formula, space group, system, method, remark, work function [eV]
SrPtAs, -, "(11-20)-cut slab, about 11 Å thick (on the ordered crystal's own axes), with Na for the outermost Sr", r2SCAN, -, 4.31
cubic PtGeTe, "P213, no. 198", "(001) surface plane, 6.3 Å film", EV93, -, 3.88
tetragonal RbMnP, "P4/nmm, no. 129", "(101) surface plane, 14.5 Å film", r2SCAN, -, 2.83
Fe2Co2Pd, -, "(101)-cut slab, about 11 Å thick (on the ordered crystal's own axes), with Pt for the outermost Co", PBEsol, "doubtful: the cells may differ in a second way, such as a distortion that only some of them made, so their differences needn't come from the stated change", 4.90
tetragonal WCoNi2, "I4/mmm, no. 139", "(100) surface plane, 7.0 Å film", HSE06, "doubtful: the cells may be in different spin or electronic states, so their differences needn't come from the stated change", 4.65
Ca3Mg2In2, -, "(001) film, about 10 Å thick (on the ordered crystal's own axes), with Li for the outermost Ca", vdW-DF2, -, 3.58
orthorhombic Mn6Co5Ni, "Immm, no. 71", "(001) surface plane, 18.0 Å film", HSE06, -, 3.99
monoclinic NbAsSe5, "P21/m, no. 11", "two-dimensional structure, 2 layers", v2-sregTM, -, 4.79
tetragonal TaRu2In, "P4/mmm, no. 123", "(110) surface plane, 4.5 Å film", HSE06, -, 4.53
NiCu2Al2, -, "(0001) film, about 10 Å thick (on the ordered crystal's own axes), with Mn for the outermost Al", PBEsol, -, 4.31
tetragonal ZrVGe, "I4/mmm, no. 139", "(001) surface plane, 14.4 Å film", mBEEF, -, 3.00
tetragonal V2Se, "P4/nmm, no. 129", "two-dimensional structure, 3 layers", HSE06+D3(BJ), -, 4.04
hexagonal Mg2NiSi, "P63/mmc, no. 194", "(11-20) surface plane, 8.2 Å film", HSE06, -, 4.08
Zr6VGa2, -, "(10-10) film, about 13 Å thick (on the ordered crystal's own axes), with Sn for the outermost Ga", HSE06, -, 3.82
BaPtZnIn, R3m, "(11-20) surface, 9.0 Å film", r2SCAN, -, 3.16
monoclinic Sn5Se5S, "C2/m, no. 12", "(100) surface plane, 6.1 Å film", LDA, -, 4.87